Simulation summary

We ran GGA-PBEsol on Sn3Si5 [P1] and found that its density of states within about 0.4 eV of the Fermi level is 0.178 states/eV per atom.

We ran GGA-PBE on PbSi3Ge4 [P-4m2] and found that its density of states within about 0.4 eV of the Fermi level is 0.107 states/eV per atom.

When Te substituting for S in HfSnSSe3 [P3m1] (1-in-4 replacement) is calculated with PBE0@PBE, the calculated widest gap near the Fermi level is 1.742 eV and the calculated gap between filled and empty levels is 1.742 eV.

We ran SCAN on Bi substituting for Se in Sn2S3Se [Ima2] (1-in-4 replacement) (remark: doubtful: it includes the strain energy of another functional's geometry) and found that its substitution energy is 1.72 eV.